Relaxed structures from a DFT study of randomly placed Mg atoms on W sites in W (Im-3m); 12.0 per 100 lattice sites

They can include metastable forms, forms that only their symmetry keeps from distorting, and reference structures, such as a clean host or a free molecule. Many lattices were held, and may come from another functional. Learned potentials proposed many of the starting structures, and made any amorphous part.

A periodic cell (24 Mg and 176 W atoms), relaxed in PBEsol with the lattice free:
200
Lattice="-3.1471 -6.3052 -12.5943 3.1505 -12.6076 6.2949 -14.1921 -1.5752 4.7299" pbc="T T T"
W -3.198 -6.34 -12.552
W -4.736 -7.877 -11.05
W -3.173 -9.459 -9.458
W -6.3 -9.445 -9.431
W -6.312 -6.303 -9.432
W -3.195 -6.3 -9.415
Mg -1.619 -14.179 -7.874
W -7.823 -11.018 -7.86
W -4.729 -11.048 -7.861
W -1.6 -10.991 -7.911
W -14.125 -7.926 -7.858
W -11.046 -7.851 -7.883
W -4.694 -7.893 -7.876
W -7.84 -7.842 -7.887
W -4.738 -4.744 -7.865
Mg -1.582 -7.868 -7.835
W -6.362 -15.777 -6.266
Mg -12.589 -12.583 -6.34
W -9.492 -12.601 -6.341
W -6.329 -12.58 -6.284
W -12.558 -9.485 -6.291
W -3.197 -9.452 -6.268
Mg -9.434 -9.443 -6.28
W -6.344 -9.444 -6.288
W -12.628 -6.321 -6.3
W -9.462 -6.335 -6.291
W -6.309 -6.301 -6.287
W -3.167 -15.807 -6.247
W -3.18 -12.552 -6.242
W -15.759 -9.41 -6.249
W -3.171 -6.26 -6.219
W -1.65 -14.24 -4.76
W -7.782 -17.376 -4.68
W -1.537 -17.354 -4.709
W -4.698 -17.343 -4.712
W -14.174 -14.183 -4.707
W -4.743 -14.186 -4.742
W -11.039 -14.144 -4.686
W -7.833 -14.125 -4.711
W -7.854 -11.052 -4.688
W -14.186 -11.013 -4.723
W -11.023 -11.023 -4.668
W -4.739 -11.034 -4.713
W -1.648 -11.036 -4.74
W -1.578 -7.952 -4.716
W -14.129 -7.875 -4.69
W -11.04 -7.859 -4.698
W -7.867 -7.857 -4.684
W -4.76 -7.896 -4.74
W -7.863 -4.753 -4.741
W -4.75 -4.718 -4.737
W -1.573 -4.699 -4.744
W -9.48 -18.883 -3.18
W -6.3 -18.924 -3.15
W -12.577 -15.844 -3.161
Mg -9.436 -15.763 -3.151
W -12.59 -12.616 -3.224
Mg 0.013 -12.639 -3.179
W -9.453 -9.455 -3.176
W -15.795 -6.316 -3.203
W -3.192 -3.21 -3.162
W -6.328 -15.762 -3.123
W -3.174 -15.77 -3.135
W -0.032 -15.705 -3.119
W -9.444 -12.641 -3.148
W -6.295 -12.612 -3.14
W -3.152 -12.609 -3.121
W -0.058 -9.599 -3.144
W -12.596 -9.494 -3.149
W -6.317 -9.457 -3.134
W -3.18 -9.431 -3.141
W -12.587 -6.297 -3.149
W -9.436 -6.275 -3.129
W -6.276 -6.293 -3.135
Mg -3.136 -6.312 -3.114
W -6.351 -3.122 -3.143
W -4.728 -17.329 -1.572
Mg -14.164 -14.198 -1.582
W -4.742 -14.191 -1.588
W -1.64 -14.238 -1.58
W -14.198 -11.134 -1.579
W -4.741 -11.052 -1.579
W -11.012 -11.038 -1.585
W -7.886 -11.026 -1.564
W -1.645 -11.016 -1.599
Mg -14.187 -7.888 -1.568
W -11.027 -7.864 -1.594
W -7.899 -7.874 -1.573
W -4.791 -7.935 -1.573
W -1.461 -7.933 -1.56
W -14.185 -4.751 -1.563
W -7.871 -4.757 -1.561
W -4.79 -4.677 -1.575
W -1.507 -4.628 -1.572
Mg -1.623 -1.585 -1.585
W -7.845 -17.356 -1.547
W -14.236 -17.296 -1.508
W -10.977 -17.328 -1.515
W -11.084 -14.163 -1.544
W -7.853 -14.161 -1.546
W -11.058 -4.747 -1.545
Mg -12.614 -18.924 0.033
W -12.554 -15.875 0.003
W -9.437 -15.762 -0.029
W -6.292 -15.766 0.037
W -3.154 -15.77 0.002
W 0.002 -15.715 -0.001
W -9.441 -12.613 -0.003
W -6.298 -12.603 0.003
W -3.144 -12.606 0.034
Mg 0.027 -12.613 -0.037
W -12.546 -12.533 -0.022
Mg -12.661 -9.491 0.015
W -9.475 -9.457 -0.028
W -6.316 -9.467 0.007
W -0.005 -9.543 0.008
W -3.157 -9.418 -0.014
W -12.581 -6.296 0.028
W -9.439 -6.29 0.042
W -6.276 -6.309 0.033
Mg -3.127 -6.305 -0.02
W -0.066 -6.302 0.002
W -3.182 -3.199 0.029
W 0.027 -3.167 0.017
W -9.46 -3.112 -0.035
W -6.315 -3.141 0.005
W -4.743 -14.182 1.517
W -4.753 -11.015 1.547
W -1.581 -10.996 1.543
W -11.04 -7.856 1.528
W -7.875 -7.94 1.515
W -7.879 -4.662 1.517
W -7.896 -17.36 1.556
W -11.001 -17.329 1.612
W -11.073 -14.209 1.576
W -7.916 -14.157 1.556
W -1.567 -14.225 1.558
W 1.597 -14.201 1.615
W -10.959 -11.088 1.578
W -7.868 -11.038 1.572
W -4.725 -7.923 1.572
W -1.549 -7.885 1.625
W -14.302 -7.827 1.564
W -14.165 -4.732 1.569
W -11.07 -4.702 1.561
W -4.733 -4.675 1.563
W -1.538 -4.688 1.604
W -7.863 -1.586 1.614
W -4.726 -1.562 1.58
W -9.418 -15.752 3.144
W -12.554 -12.569 3.103
W -9.437 -12.616 3.128
Mg -3.13 -12.628 3.138
W -0.073 -12.607 3.093
Mg -12.652 -9.477 3.116
W -3.17 -9.515 3.12
W -0.017 -9.518 3.108
W -9.453 -9.374 3.114
Mg -9.466 -6.296 3.14
W -3.21 -6.281 3.095
W -0.016 -6.241 3.106
W -9.468 -3.17 3.136
W -12.539 -15.816 3.151
Mg -6.313 -15.75 3.151
W -6.268 -12.625 3.175
W -6.304 -9.43 3.192
W -12.567 -6.319 3.164
Mg -6.303 -6.301 3.15
W -6.296 -3.171 3.187
W -12.655 -3.111 3.159
W -11.075 -14.178 4.72
W -7.949 -14.177 4.72
Mg -11.004 -10.992 4.744
W -7.979 -11.018 4.656
W -4.682 -10.999 4.673
W -1.544 -10.98 4.741
W 1.613 -11.031 4.729
W -7.882 -7.926 4.702
W -4.634 -7.868 4.739
Mg -1.595 -7.881 4.715
W -11.089 -4.661 4.723
W -7.883 -4.655 4.702
W -4.695 -14.209 4.755
W -1.505 -14.185 4.751
W -11.092 -7.925 4.764
W -9.461 -15.752 6.292
W -12.59 -12.593 6.33
Mg -6.311 -12.572 6.285
W -3.184 -12.617 6.271
W -0.046 -12.599 6.318
Mg -6.288 -9.464 6.314
W -12.639 -9.417 6.344
W -9.393 -9.384 6.303
W -12.562 -6.277 6.293
W -9.407 -12.622 6.354
W -11.065 -14.191 7.828
W -11.061 -11.015 7.812
W -7.88 -14.222 7.891
W -7.955 -11.025 7.883
Mg -9.504 -12.612 9.492

A periodic cell (24 Mg and 176 W atoms), relaxed in PBEsol with the lattice free:
200
Lattice="0.0067 -6.3129 -12.6061 -12.607 -6.3003 3.1518 -6.3039 12.6078 -6.2907" pbc="T T T"
Mg -7.861 4.7 -17.333
W -12.637 3.152 -15.755
W -15.747 0.014 -15.75
W -12.615 0.007 -15.712
W -9.424 0.022 -15.747
W -9.466 3.127 -15.691
W -6.237 3.112 -15.744
W -6.287 6.304 -15.701
W -7.878 4.713 -14.262
W -17.371 -1.568 -14.204
W -14.158 -1.569 -14.201
W -11.02 -1.59 -14.205
W -7.888 -1.556 -14.16
W -4.694 -1.551 -14.152
W -7.854 1.55 -14.193
W -17.34 1.551 -14.15
W -11.042 1.556 -14.187
W -4.744 1.559 -14.173
W -4.728 4.728 -14.187
W -11.052 4.77 -14.185
W -14.164 1.551 -14.143
W -12.6 -6.293 -12.595
W -9.378 -6.289 -12.583
Mg -6.235 -6.273 -12.593
Mg -15.731 -3.156 -12.614
W -12.629 -3.151 -12.614
W -6.293 -3.171 -12.597
W -9.464 -3.14 -12.561
W -3.12 -3.149 -12.624
W -15.744 -0.04 -12.605
W -12.602 -0.007 -12.596
W -9.45 0.026 -12.605
W -6.299 -0.001 -12.603
W -3.168 -0.028 -12.632
W -15.748 3.143 -12.627
W -12.583 3.146 -12.617
Mg -9.456 3.16 -12.596
W -6.353 3.18 -12.591
W -9.409 6.218 -12.582
Mg -6.324 6.298 -12.597
W -11.037 -4.727 -11.055
W -11.035 -1.558 -11.064
W -7.885 -1.53 -11.062
W -14.185 -7.892 -11.02
W -7.832 -7.851 -10.99
W -4.645 -7.928 -11.012
W -11.089 -7.821 -11.034
W -14.161 -4.757 -10.987
W -1.547 -4.751 -11.047
W -7.896 -4.735 -11.031
W -4.646 -4.715 -10.99
W -14.154 -1.557 -10.982
W -4.698 -1.539 -11.022
W -11.06 1.55 -11.003
W -17.32 1.59 -11.039
W -14.19 1.57 -11.02
W -7.843 1.558 -11.005
W -4.683 1.58 -11.043
W -14.204 4.7 -10.985
W -11.061 4.732 -10.962
W -7.873 4.726 -10.972
W -4.67 4.7 -11.004
W -7.902 7.893 -10.989
W -3.113 -3.191 -9.563
W -15.823 -3.15 -9.566
W -12.567 -9.462 -9.45
Mg -9.469 -9.469 -9.471
W -12.592 -6.34 -9.483
W -6.324 -6.317 -9.522
W -3.142 -6.312 -9.468
W -12.503 -3.16 -9.513
W -15.816 0.016 -9.47
W -12.601 0.013 -9.469
W -6.349 0.018 -9.463
W -3.205 0.034 -9.486
W -15.77 3.135 -9.464
W -12.615 3.099 -9.508
W -9.446 3.132 -9.497
W -6.295 6.294 -9.469
W -12.602 6.397 -9.499
W -9.464 -6.316 -9.434
Mg -9.47 -3.149 -9.424
Mg -6.329 -3.13 -9.437
W -9.478 -0.035 -9.447
W -18.883 3.101 -9.426
W -6.311 3.15 -9.436
W -3.211 3.155 -9.393
W -9.43 6.327 -9.434
W -6.321 9.447 -9.441
W -14.173 -7.865 -7.866
W -11.052 -7.874 -7.853
W -11.096 -4.756 -7.857
Mg -14.182 -4.694 -7.905
Mg -4.712 -4.734 -7.867
W -1.622 -4.663 -7.893
Mg -14.194 -1.608 -7.898
W -11.098 -1.551 -7.862
Mg -1.601 -1.579 -7.874
W -14.188 1.566 -7.875
W -11.032 1.605 -7.869
W -7.885 1.582 -7.877
W -4.707 1.592 -7.911
W -17.293 4.71 -7.866
Mg -14.162 4.732 -7.86
Mg -11.068 4.716 -7.872
W -7.865 4.697 -7.881
W -4.732 4.73 -7.866
W -11.022 7.857 -7.865
W -7.849 7.886 -7.885
W -7.867 -7.888 -7.85
W -7.875 -4.8 -7.849
Mg -4.73 -1.6 -7.842
W -7.935 -1.545 -7.81
W -17.319 1.588 -7.847
W -9.484 -3.178 -6.355
W -12.584 -9.481 -6.324
W -12.573 -6.308 -6.295
W -9.444 -6.327 -6.305
W -6.322 -6.337 -6.32
W -15.769 0.012 -6.278
W -12.577 -0.005 -6.28
W -9.452 0.02 -6.313
Mg -6.282 -0.009 -6.281
W -15.798 3.144 -6.269
W -12.643 3.063 -6.252
W -9.376 3.108 -6.308
W -6.264 3.118 -6.267
W -3.13 3.172 -6.285
Mg -9.443 6.299 -6.294
W -6.329 6.29 -6.303
W -15.788 6.351 -6.267
W -9.463 9.396 -6.299
W -6.276 9.425 -6.314
W -12.576 -3.154 -6.247
W -6.372 -3.224 -6.224
W -3.119 -3.192 -6.207
W -3.171 0.076 -6.239
W -12.634 6.42 -6.234
W -14.178 -4.754 -4.753
W -7.896 -4.784 -4.783
W -4.719 -4.759 -4.785
W -11.065 -7.89 -4.719
W -11.044 -4.738 -4.737
W -14.19 -1.585 -4.748
Mg -7.88 -1.55 -4.698
W -4.647 -1.599 -4.732
W -1.548 -1.576 -4.743
W -11.053 -1.526 -4.73
W -17.32 1.572 -4.716
W -14.19 1.561 -4.725
W -11.052 1.626 -4.71
W -7.934 1.571 -4.726
W -4.672 1.568 -4.742
W -1.583 1.577 -4.728
W -17.322 4.702 -4.723
W -14.152 4.699 -4.745
Mg -11.032 4.714 -4.714
W -7.884 4.732 -4.72
W -4.687 4.749 -4.747
W -14.13 7.835 -4.7
W -11.05 7.89 -4.706
W -7.861 7.923 -4.7
W -4.738 7.854 -4.743
W -9.477 -6.278 -3.169
W -12.601 -3.179 -3.157
W -12.62 0.009 -3.163
W -3.169 3.167 -3.153
W -12.598 -6.303 -3.117
Mg -9.452 -3.17 -3.127
Mg -6.32 -3.148 -3.137
W -3.184 -3.146 -3.133
W -15.766 -0.001 -3.145
W -9.452 0.045 -3.148
W -3.125 -0.005 -3.137
W -6.252 0.067 -3.063
W -12.609 3.138 -3.115
Mg -6.275 3.15 -3.146
W -15.745 3.156 -3.109
W -9.392 3.157 -3.112
W -6.288 6.259 -3.146
W -11.12 -4.786 -1.583
W -14.139 -1.583 -1.575
Mg -11.009 -1.573 -1.565
W -4.668 -1.584 -1.569
W -1.554 -1.581 -1.559
W -7.888 -1.435 -1.572
W -14.156 1.553 -1.59
W -11.03 1.563 -1.568
W -7.914 1.622 -1.551
W -4.652 1.6 -1.566
W -1.574 1.577 -1.58
W -7.856 -4.846 -1.534
W -12.612 -6.324 0.004
W -12.628 -3.177 0.024
Mg -9.447 -3.167 0.017
W -6.333 -3.07 -0.04
W -15.746 0.028 -0.009
W -3.19 0.012 -0.014
W -11.09 -4.793 1.584
W -12.588 -6.291 3.127

A periodic cell (24 Mg and 176 W atoms), relaxed in PBEsol with the lattice free:
200
Lattice="-0.0086 12.6077 6.293 -0.0053 6.3109 -12.6001 -15.7557 0.0113 -0.0009" pbc="T T T"
Mg -12.595 6.349 -12.561
W -3.131 6.305 -12.566
W -4.666 7.824 -10.993
Mg -14.182 7.912 -11.033
Mg -7.899 7.907 -11.007
W -1.536 7.883 -11.019
W -10.989 7.921 -10.942
W -3.137 9.419 -9.478
W -12.623 9.523 -9.453
W -12.6 6.287 -9.447
W -9.444 6.294 -9.437
W -6.275 6.303 -9.422
W -3.141 6.292 -9.447
W -0.018 6.299 -9.443
Mg -6.331 9.476 -9.437
W -0.023 9.478 -9.424
W -9.449 9.573 -9.438
W -12.578 12.647 -9.419
Mg -9.492 12.642 -9.416
W -11.019 4.749 -7.855
W -7.868 4.726 -7.864
W -4.732 4.731 -7.879
W -1.6 4.749 -7.896
W -14.155 4.765 -7.881
W -14.151 7.893 -7.909
Mg -11.03 7.905 -7.869
W -7.949 7.856 -7.856
W -14.22 11.025 -7.886
W -11.053 10.984 -7.863
Mg -4.743 11.052 -7.893
W -1.624 11.067 -7.883
W -4.809 14.116 -7.919
W -14.214 14.205 -7.868
Mg -7.891 14.204 -7.873
Mg -1.605 14.195 -7.904
W -4.718 7.875 -7.85
W -1.564 7.891 -7.844
W -7.873 11.071 -7.784
W -11.039 14.28 -7.844
W -12.605 15.879 -6.381
W -12.662 3.179 -6.274
W -9.442 3.167 -6.273
W -6.315 3.173 -6.313
W -15.747 6.265 -6.318
W -12.625 6.303 -6.275
W -9.436 6.288 -6.262
W -6.306 6.309 -6.296
W -3.187 6.276 -6.307
W -6.324 9.428 -6.299
W -3.171 9.44 -6.318
W -15.751 9.465 -6.321
W -12.633 9.508 -6.268
W -9.44 9.468 -6.254
W -15.741 12.582 -6.339
Mg -12.607 12.616 -6.3
W -9.505 12.57 -6.325
W -6.331 12.601 -6.265
Mg -3.168 15.739 -6.339
W -9.471 15.817 -6.296
W -6.299 15.777 -6.255
W -0.028 15.829 -6.318
W -3.168 12.627 -6.248
W -11.042 7.883 -4.753
W -4.737 11.041 -4.779
W -7.922 14.208 -4.761
W -11.025 4.731 -4.712
W -7.882 4.75 -4.725
W -4.747 4.681 -4.737
W -1.563 4.746 -4.74
W -14.146 4.751 -4.705
W -14.216 7.892 -4.734
W -7.891 7.888 -4.715
W -4.751 7.908 -4.738
Mg -1.579 7.867 -4.715
W -14.212 11.037 -4.699
W -11.008 11.026 -4.691
W -7.876 11.037 -4.694
W -1.59 10.986 -4.741
Mg -14.193 14.217 -4.73
Mg -11.047 14.203 -4.692
W -4.752 14.174 -4.711
W -1.521 14.151 -4.738
W -14.223 17.315 -4.7
W -11.028 17.306 -4.701
W -4.763 17.34 -4.72
W -1.582 17.348 -4.734
W -7.893 17.385 -4.715
W -15.749 3.139 -3.196
W -12.602 3.162 -3.157
W -9.473 3.165 -3.151
W -6.312 6.287 -3.191
Mg -3.154 6.323 -3.156
W -6.333 9.484 -3.172
W -6.29 12.627 -3.153
W -3.166 12.636 -3.157
W -3.172 15.762 -3.196
W -6.342 3.154 -3.074
W -3.134 3.219 -3.143
W -15.741 6.276 -3.13
W -12.604 6.306 -3.146
W -9.461 6.309 -3.133
W -12.603 9.419 -3.137
W -9.471 9.437 -3.141
W -15.726 9.469 -3.134
W -3.138 9.534 -3.147
W -12.664 12.491 -3.113
W -9.397 12.551 -3.149
W -0.05 12.592 -3.145
W -12.655 15.848 -3.133
W -9.405 15.824 -3.145
W -6.305 15.758 -3.148
W -0.044 15.786 -3.102
W -14.204 1.624 -1.576
W -11.025 1.618 -1.589
W -4.651 1.581 -1.567
W -1.561 1.589 -1.575
W -11.034 4.742 -1.576
W -1.554 4.709 -1.562
W -14.173 4.75 -1.573
W -7.906 4.752 -1.598
W -4.736 4.753 -1.574
W -14.162 7.887 -1.582
W -11.027 7.891 -1.587
W -7.852 7.892 -1.577
Mg -4.719 7.884 -1.604
W -1.498 7.88 -1.603
W -14.182 11.026 -1.578
W -7.895 11.039 -1.579
W -11.038 11.056 -1.556
W -4.767 11.054 -1.63
W -1.56 11.059 -1.614
W -14.138 14.174 -1.631
Mg -11.049 14.193 -1.594
W -7.929 14.188 -1.596
W -4.752 14.201 -1.554
W -1.607 14.171 -1.607
W -7.92 1.549 -1.549
Mg -3.142 9.447 -0.053
W -9.509 0.013 -0.009
W -6.297 0.021 -0.008
Mg -6.292 3.146 0.012
W -3.182 3.138 -0.013
W -12.574 3.179 -0.044
W -9.451 3.203 -0.028
W -0.026 3.177 -0.026
W -15.739 6.318 -0.01
W -12.607 6.322 0.008
W -9.475 6.331 0.033
W -6.311 6.265 -0.025
W -3.112 6.28 -0.02
W -12.618 9.459 -0.004
W -9.466 9.467 -0.017
W -6.316 9.472 -0.004
W -0.025 9.465 0.018
W -12.635 12.592 0.032
W -9.456 12.599 0.025
W -6.348 12.607 -0.022
W -3.15 12.566 -0.044
W -0.011 12.643 -0.01
Mg -15.753 15.754 -0.026
W -3.105 15.76 -0.037
W -7.944 4.785 1.537
W -4.765 7.883 1.542
W -1.57 11.069 1.533
W -11.04 14.19 1.534
W -7.9 14.233 1.544
W -14.189 4.703 1.571
W -11.072 4.738 1.565
W -1.566 4.711 1.572
W -4.678 4.778 1.596
W -1.585 7.811 1.572
W -14.169 7.859 1.556
W -11.054 7.922 1.559
W -7.87 7.924 1.563
W -7.896 11.041 1.552
W -4.729 11.047 1.558
W -14.163 11.066 1.55
W -11.041 11.051 1.577
W -14.174 14.176 1.58
Mg -4.736 14.192 1.578
W -1.633 14.181 1.58
W -3.143 9.475 2.987
W -15.714 6.306 3.11
W -6.334 6.295 3.068
W -3.154 6.287 3.089
W -12.666 9.486 3.119
W -9.508 9.487 3.114
W -6.336 9.467 3.083
Mg -0.028 9.459 3.128
W -15.75 12.597 3.126
W -3.108 12.638 3.142
W -12.601 12.636 3.175
W -9.43 12.63 3.152
Mg -6.313 12.625 3.166
Mg -4.715 11.014 4.682
W -14.198 11.065 4.721
W -11.028 11.061 4.699
W -1.6 11.102 4.7
W -7.891 10.969 4.754
W -0.009 12.608 6.25
